amorphous mixed oxide of indium, gallium and zinc in the atomic proportions 5:1:6, Zn atom (bonded to 3 O and 1 H; to 4 O without the defect; 1.89 Å from the defect) at an O vacancy holding one H (charge +1; as H on metal; the missing O was bonded to 4 Zn; nearest metals Zn at 1.9 Å, Zn at 1.9 Å, Zn at 1.9 Å, Zn at 2.2 Å and Ga at 3.4 Å)
functional: r2SCAN meta-GGA
remark: not checked against measurements; a learned potential made the glass; without the cell's charged background, about 0.2 eV higher per unit of positive charge; with the core hole its sign may differ
initial-state Zn 1s binding-energy shift (relative to its element's mean in the defect-free film): 1.23 eV
initial-state Zn 1s binding-energy shift (relative to the same atom without the defect): 0.81 eV

a-Ga-Zn-O (cation ratio Ga:Zn = 1:5), Zn atom (neighbours O at 1.91, 2.01 and 2.13 Å; H at 1.63 Å; nearest metal Zn at 2.69 Å; 1.63 Å from the defect) at an O vacancy holding one H (charge -1; as H on metal; the missing O was bonded to 1 Ga and 2 Zn; nearest metals Ga at 1.5 Å, Zn at 1.5 Å, Zn at 1.9 Å, Zn at 3.1 Å and Zn at 3.2 Å)
functional: r2SCAN meta-GGA
remark: not checked against measurements; a learned potential made the glass; it may ionize in a larger cell; metals trap two of the electrons, and in HSE06 such forms are almost never as stable as charge +1; without the cell's charged background, about 0.2 eV higher per unit of positive charge; with the core hole its sign may differ
initial-state Zn 1s binding-energy shift (relative to its element's mean in the defect-free film): 0.21 eV
initial-state Zn 1s binding-energy shift (relative to the same atom without the defect): 0.36 eV

a-In-Zn-O (cation ratio In:Zn = 1:2), Zn atom (bonded to 4 O; 2.69 Å from the defect) at an O vacancy with one H 2.5 Å away (charge -1; as H on metal; the missing O was bonded to 1 In and 3 Zn; the metals nearest to the vacant site are In at 1.6 Å, Zn at 1.8 Å, Zn at 1.8 Å, Zn at 2.1 Å and In at 3.4 Å)
functional: r2SCAN meta-GGA
remark: not checked against measurements; a learned potential made the glass; it may ionize in a larger cell; metals trap two of the electrons, and in HSE06 such forms are almost never as stable as charge +1; without the cell's charged background, about 0.2 eV higher per unit of positive charge; with the core hole its sign may differ
initial-state Zn 1s binding-energy shift (relative to its element's mean in the defect-free film): -0.16 eV
initial-state Zn 1s binding-energy shift (relative to the same atom without the defect): -0.12 eV

a-In-Zn-O (cation ratio In:Zn = 1:5), Zn atom (bonded to 4 O; 2.49 Å from the defect) at an O vacancy (charge +2; the missing O was bonded to 2 In and 2 Zn; nearest metals In at 2.2 Å, Zn at 2.2 Å, In at 2.4 Å, Zn at 2.5 Å and Zn at 3.2 Å)
functional: r2SCAN meta-GGA
remark: not checked against measurements; a learned potential made the glass; the structure isn't a minimum in HSE06; without the cell's charged background, about 0.2 eV higher per unit of positive charge; with the core hole its sign may differ
initial-state Zn 1s binding-energy shift (relative to its element's mean in the defect-free film): 0.00 eV
initial-state Zn 1s binding-energy shift (relative to the same atom without the defect): -0.02 eV

amorphous mixed oxide of indium, gallium and zinc in the atomic proportions 1:3:6, Zn atom (bonded to 4 O; 2.03 Å from the defect) at an O vacancy (charge +2; the missing O was bonded to 1 Ga and 3 Zn; nearest metals Zn at 2.0 Å, Zn at 2.5 Å, Zn at 2.8 Å, Zn at 2.8 Å and Ga at 3.0 Å)
functional: r2SCAN meta-GGA
remark: not checked against measurements; a learned potential made the glass; includes a lasting rearrangement of the glass; without the cell's charged background, about 0.2 eV higher per unit of positive charge; with the core hole its sign may differ
initial-state Zn 1s binding-energy shift (relative to its element's mean in the defect-free film): 0.67 eV
initial-state Zn 1s binding-energy shift (relative to the same atom without the defect): 0.57 eV

amorphous mixed oxide of indium, gallium and zinc in the atomic proportions 1:2:1, Zn atom (bonded to 4 O; 3.87 Å from the defect) at interstitial H (charge -1; as a hydroxyl; nearest metals Ga at 2.2 Å, Zn at 2.4 Å, Zn at 2.5 Å, Ga at 2.5 Å and Zn at 2.6 Å)
functional: r2SCAN meta-GGA
remark: not checked against measurements; a learned potential made the glass; metals trap two of the electrons, and in HSE06 such forms are almost never as stable as charge +1; includes a lasting rearrangement of the glass; without the cell's charged background, about 0.2 eV higher per unit of positive charge; with the core hole its sign may differ
initial-state Zn 1s binding-energy shift (relative to its element's mean in the defect-free film): -0.28 eV
initial-state Zn 1s binding-energy shift (relative to the same atom without the defect): -0.16 eV

a-Ga-Zn-O (cation ratio Ga:Zn = 1:2), Zn atom (bonded to 4 O; 3.48 Å from the defect) at an O vacancy holding one H (charge -1; as H on metal; the missing O was bonded to 1 Ga and 3 Zn; nearest metals Zn at 1.8 Å, Zn at 1.9 Å, Ga at 2.3 Å, Zn at 2.4 Å and Zn at 3.3 Å)
functional: r2SCAN meta-GGA
remark: not checked against measurements; a learned potential made the glass; metals trap two of the electrons, and in HSE06 such forms are almost never as stable as charge +1; includes a lasting rearrangement of the glass; without the cell's charged background, about 0.2 eV higher per unit of positive charge; with the core hole its sign may differ
initial-state Zn 1s binding-energy shift (relative to its element's mean in the defect-free film): -0.10 eV
initial-state Zn 1s binding-energy shift (relative to the same atom without the defect): -0.19 eV

a-Ga-Zn-O (cation ratio Ga:Zn = 1:1), Zn atom (bonded to 4 O; 3.53 Å from the defect) (the higher in shift of 2 such) at an O vacancy holding one H (charge -1; as H on metal; the missing O was bonded to 2 Ga and 1 Zn; nearest metals Ga at 1.7 Å, Ga at 2.0 Å, Zn at 2.2 Å, Ga at 3.6 Å and Ga at 3.6 Å)
functional: r2SCAN meta-GGA
remark: not checked against measurements; a learned potential made the glass; metals trap two of the electrons; without the cell's charged background, about 0.2 eV higher per unit of positive charge; with the core hole its sign may differ
initial-state Zn 1s binding-energy shift (relative to its element's mean in the defect-free film): -0.29 eV
initial-state Zn 1s binding-energy shift (relative to the same atom without the defect): -0.06 eV